Simulation summary

* H_i defect in amorphous In-Ta oxide, cation ratio In:Ta = 5:1, mean over 4 sites with 2 In around the site: HSE06 (remark: a learned potential made the glass; not checked against measurements; in r2SCAN it would probably ionise first at most sites) smallest activation energy for an elementary H jump between metal cations, charge state -1 0.90 eV
* α-cristobalite SiO2(101) with 4.9 single silanols per nm², band of the O-H stretch of OH bonded to Hf (the highest in wavenumber of 3 such; one mode per cell) at the reacting site before the step Hf-O-H* + ZnEt2 → Hf-O-ZnEt* + C2H6 (earlier: HfCl4 binds at O-H and loses Cl as HCl, then H2O replaces the grafted group's Cl with OH, releasing HCl (three times)), 1.6 nm² cell: rev-vdW-DF2 average length of the bonds undergoing the stretching vibration 0.964 Å
* amorphous GeSe2, reaction Se-Se + H2S → Se-SH + H-Se of one molecule with one Se-Se bond, at one 2.34 Å bond picked for a low transition state, with the attacked Se bonded to 1 Se and 1 Ge, and the leaving Se to 1 Se and 1 Ge at an angle of 102° to the bond: r2SCAN+rVV10 (remark: barely checked against measurements; a learned potential made the glass; other bonds change too; probably about 0.2 eV too low, to judge by coupled cluster on molecules) reaction barrier measured from the free molecule and the empty glass 1.30 eV, barrier to reaction from the molecule's energetically most favourable state beside the bond 1.53 eV
* zircon-type hafnium orthosilicate, complex of antisite Si on the Hf sublattice and antisite Si on the Hf sublattice, charge -1, spin 1/2, about C1 symmetry, nucleus: Si with 4 O at 1.67 to 2.07 Å, part of the defect and with the most spin: HSE06 (remark: this charge is never the stable one) local spin population from Voronoi analysis 0.577 electrons, PAW-sphere s spin population of the atom 0.175 electrons, integrated p spin density inside the atomic PAW sphere 0.160 electrons, Nd↑ − Nd↓ in the atom's PAW sphere 0.014 electrons
* step CH3CH2OH* → CH2CH2OH* + H* on TMM-precovered Ru(0001) (2.9 TMM/nm²), 1.02 nm² cell, tmm: trimethylenemethane: optB88-vdW//rev-vdW-DF2 (remark: the same calculation in rev-vdW-DF2 missed its lab check on clean surfaces' barriers) intrinsic activation energy of the surface step, from the adsorbed reactant 1.55 eV, reverse activation barrier from the separately adsorbed products 0.87 eV, ETS − E(gas-phase reactant) 1.14 eV
* amorphous In-Zn oxide (In:Zn = 1:1), Zn atom (neighbours O at 1.92, 1.94 and 2.03 Å; H at 1.77 Å; nearest metal Zn at 2.73 Å; 1.77 Å from the defect) at an O vacancy holding one H (charge +1; as H on metal; the missing O was bonded to 1 In and 3 Zn; nearest metals Zn at 2.0 Å, In at 2.2 Å, Zn at 2.3 Å, In at 3.0 Å and Zn at 3.1 Å): r2SCAN (remark: not checked against measurements; a learned potential made the glass; includes a lasting rearrangement of the glass; without the cell's charged background, about 0.2 eV higher per unit of positive charge; with the core hole its sign may differ) Zn 1s BE shift (initial state only) vs. mean Zn BE of the defect-free film 0.52 eV, Zn 1s binding energy shift in the initial-state approximation, relative to the same atom without the defect 0.63 eV
* reaction Mo(PhEt)2* + O* → Mo(PhEt)* + cyclo[C(CH2CH3)CHCH(O)CHCHCH]* on Mo(111), PhEt: ethylbenzene: harmonic transition-state theory on RPBE//rev-vdW-DF2 (remark: an adsorbate's ring lies on the surface, and has nearly left its metal; the barrier may be far too high, as the path may not begin at the reactant's lowest pose; only an estimate, as no saddle converged) log10 of the forward rate constant in site⁻¹ s⁻¹ at 200 °C and unit coverages 7.6, log10 of the forward rate constant in site⁻¹ s⁻¹ at 300 °C and unit coverages 8.4, log10 of the forward rate constant in site⁻¹ s⁻¹ at 400 °C and unit coverages 9.0
* the reaction Ti(N(CH3)2)3(Cp)* → Ti(N(CH3)2)3* + (Cp)* on Si-terminated C54-TiSi2(111) precovered with 17.6 Ti per nm², 1.82 nm² cell: harmonic transition-state theory on optB88-vdW//rev-vdW-DF2 (remark: the same calculation in rev-vdW-DF2 missed its lab check on clean surfaces' barriers; the program warned about an electronic state; an adsorbed state may be short-lived; may be too fast, as any rise to the separated fragments isn't counted) lg(k_fwd/s⁻¹) at 200 °C 12.4, lg(k_fwd/s⁻¹) at 300 °C 12.5, lg(k_fwd/s⁻¹) at 400 °C 12.6
* reaction of HF with Sn(OH)–OSnOH (model compound for SnO) that cleaves the Sn–O linkage in aqueous solution, 3 further explicit waters, etchant at 1 mol/L, a path on which the metal first binds the new group: r2SCAN-D4/SMD//B3LYP-D4 (remark: this method missed its lab check; includes the metal's uptake of water; the metal may hold too few waters; forms with a further bridge, which can be much lower, were left out) Gibbs free energy of the reactant complex relative to the separated reactants at 25 °C -97.6 kJ/mol, Gibbs free energy of the first transition state (Sn-F bond formation) relative to the separated reactants at 25 °C -86.3 kJ/mol, Gibbs free energy of the intermediate (bond intact, new non-water ligand on the metal) relative to the separated reactants at 25 °C -119.6 kJ/mol, G(product complex) − G(separated reactants) at 25 °C -96.9 kJ/mol
* baddeleyite (zirconium oxide), Cd on the Zr site, net spin 0 μB at charge 0 and 1 μB at charge -1: HSE06 (remark: a lower electronic state was found; one charge is never the lowest (negative U); one vibration describes it poorly; the host also self-traps holes; such barriers missed their lab check, and real ones can be far lower) classical hole capture barrier at charge -1 from the configuration coordinate diagram 0.25 eV
* the gas-phase oxidative addition Pt(CH3)2(cod) + Cl2 → Pt(CH3)2(cod)Cl2, cod: 1,5-cyclooctadiene: transition-state theory with Eckart tunneling on PW6B95-D3(BJ)//ωB97X-D3(BJ) (remark: the same calculation in ωB97M-V missed its lab check on rates; may be far slower at low pressure) log10 k at 100 °C (high-pressure limit, k in cm³ molecule⁻¹ s⁻¹) -25.9, log10 k at 200 °C (high-pressure limit, k in cm³ molecule⁻¹ s⁻¹) -23.3, log10 k at 300 °C (high-pressure limit, k in cm³ molecule⁻¹ s⁻¹) -21.6, log10 k at 400 °C (high-pressure limit, k in cm³ molecule⁻¹ s⁻¹) -20.4
* otherwise H-saturated Si(110) surface, band of the scissor of PH2 bonded to Si (one mode per cell) at the reacting site after the step PH3(g) → PH2* + H* (at two bonded surface atoms (bare Si and bare Si)), 1.3 nm² cell: r2SCAN+rVV10 (remark: not checked against measurements; the product may have lower forms) per-cell infrared absorption intensity for light polarized normal to the surface 0.7 km/mol
* tetragonal zirconium orthosilicate in I4_1/amd, complex of a missing Zr atom and interstitial H, charge -3, C1 symmetry, local vibrational mode: the only one, mainly a stretch of O-H: r2SCAN harmonic frequency shift on replacing the defect's hydrogen with deuterium -968.0 cm⁻¹, harmonic H/D frequency ratio with the defect's H replaced by D 1.372, ¹⁶O → ¹⁸O isotope shift of the harmonic frequency for an O atom 0.97 Å from the defect H atom -12.0 cm⁻¹
* TiN/Al0.67Sc0.33N/TiN stack in short circuit ((0001)-oriented wurtzite film, Ti-terminated (111) electrodes), 8 cation planes thick, ordered alloy with zigzag chains of the rarer cation, rock-salt TiN strained to fit the film, abrupt single-domain model, with 1/3 N removed and 1/3 O added for each outermost cation at its top interface, at the top electrode: r2SCAN+rVV10 (remark: this method missed its lab check; the electrode is strained by up to 5.6%; includes any change in the interface's bonding) change in electron Schottky barrier height on polarization reversal (P away from minus toward the electrode) -0.37 eV, λ_eff -0.015 Å
* a-GaZnO (Ga:Zn = 2:1), 10 O atoms (those within 4 Å of the defect) at interstitial H (charge -1; as H on metal; nearest metals Ga at 1.6 Å, Zn at 2.1 Å, Ga at 2.3 Å, Ga at 2.9 Å and Ga at 3.1 Å): r2SCAN (remark: not checked against measurements; a learned potential made the glass; usually not the lowest form at this charge; includes a lasting rearrangement of the glass; without the cell's charged background, about 0.2 eV higher per unit of positive charge) mean O 1s binding energy shift in the initial-state approximation, relative to the same atoms without the defect -0.06 eV
* In diffusion along the coincidence interface between Ir (111) and the O-terminated (0001) face of α-quartz SiO2, matched at 13:4 surface cells, rotated by 13.9°, SiO2 strained by -0.4% and -0.4%: r2SCAN (remark: this method missed its lab check; an idealized interface) diffusion barrier of the In_IrV_Ir pair along [-101] 2.66 eV, diffusion barrier of the In_IrV_Ir pair along [1-21] 2.66 eV
* amorphous HfO2 with 6.7 OH per nm², then modified (added HCl: 0.8 per nm²), recoil ejection of Cl from the surface, kick along the outward normal to the Cl atom, which has 1 Cl-Hf bond to the surface and lies 1.27 Å below the highest atom, 1.19 nm² cell at 0 K, one trajectory after a recoil of 6.928 eV: r2SCAN molecular dynamics (remark: a learned potential made the glass) maximum restoring force F_max on Cl 1.34 eV/Å, upward displacement of the Cl atom at maximum force 0.79 Å, ejection angle from the surface normal as the Cl clears the surface 10 degrees, in-plane kinetic energy of Cl on leaving the surface 0.11 eV, E_kin of the slab at the instant the ejected Cl clears the surface 0.32 eV, largest displacement of any substrate atom when the chlorine atom breaks free of the surface 1.35 Å
* hydroxylated (0001) surface of hexagonal La2O3 with 10.0 OH groups per nm², surface O atom (bonded to H and 2 La, and to Zn of the adsorbate; level with the adsorbate-free surface's top heavy atom; one of 3 alike) beside the adsorbed product of the step O-H* + ZnEt2 → O-ZnEt* + C2H6, coverage 0.83 per nm²: HSE06 ΔSCF on r2SCAN+rVV10 geometries (remark: its lab check passed, but had no case like this; one of several forms of this termination; the surface is metastable, as it has a lower form; the product may have lower forms; a little less sure, as it converged slowly) binding energy Eb of the oxygen 1s level with respect to the vacuum level of the surface without adsorbates (calibrated to one measured line) 534.91 eV
* hydrogen-doped Zn2SnO4 (P4122) with H substituting on 1.56% of O sites (7.7×10²⁰ cm⁻³), periodic array of neutral dopants, site beside 3 Zn and 1 Sn, at the undoped r2SCAN lattice, a competing form, moved to the site beside 2 Zn and 2 Sn, site symmetry 1: r2SCAN (remark: not checked against measurements) relative energy versus the ground-state form with site point symmetry 1 0.38 eV, average distance from H to its nearest neighbors 2.240 Å, shortest distance from H to an atom in its first coordination shell 2.005 Å, longest first-neighbour distance around the hydrogen atom 2.542 Å, H off-center displacement 0.24 Å
* Si-terminated Mo3Si(110) with 14.8 Si per nm² preadsorbed plus adsorbed atomic Cl, 1.35 nm² cell: optB88-vdW//rev-vdW-DF2 (remark: the same calculation in rev-vdW-DF2 missed its lab check on clean surfaces; the surface itself rearranges; the layer rearranges into a higher form than its reference, and a lower one may exist; the layer has a lower arrangement that the search missed) E_ads (negative if bound) -3.69 eV, ΔE_ads relative to the clean surface (positive = weaker adsorption) -0.38 eV
* polar orthorhombic ZrO2 (space group 29) with cation-site Lu at 6.25% and compensating O vacancies on 1.56% of the O sublattice, (001) film at -2% biaxial strain, one quasi-random Zr30Lu2O63 cell, uniform polarization reversal through the tetragonal structure: r2SCAN+rVV10 (remark: not checked against measurements) ferroelectric switching energy barrier 31.1 meV per formula unit, energy offset of the reversed-polarization state from the starting state, without dopant migration 10.3 meV per formula unit, half the switched polarization along c 54.7 μC/cm²
* splitting of the silicon model compound SiH2(SiH3)-SiH3 at the Si-Si bond by the HF2⁻ anion in water, 4 further explicit waters, etchant at 1 mol/L, associative path: ωB97M-V/SMD//B3LYP-D4 (remark: this method missed its lab check) gas-phase electronic contribution to ΔG‡ at 25 °C 30.4 kJ/mol, continuum solvation component of the Gibbs free energy barrier at 25 °C 30.5 kJ/mol, zero-point correction to the Gibbs free energy barrier at 25 °C -5.0 kJ/mol, thermal contribution to the activation enthalpy (excluding zero-point energy) at 25 °C 1.7 kJ/mol, entropic barrier −TΔS‡ at 25 °C 47.0 kJ/mol
* the gas-phase ion-pair formation e⁻ + Sn(hmds)(OH) → Sn(hmds)⁺ + OH⁻ + e⁻, hmds: bis(trimethylsilyl)amido: ωB97M-V//ωB97X-D3(BJ) (remark: not checked against measurements) minimum energy thermochemically required for the reaction at 0 K 8.03 eV
* polar orthorhombic Hf0.5Zr0.5O2 (space group 29) with cation-site Tb at 6.25% and compensating O vacancies on 1.56% of the O sublattice, stress-free, one quasi-random Hf15Zr15Tb2O63 cell: HSE06 (remark: not checked against measurements) mean high-frequency relative permittivity 4.49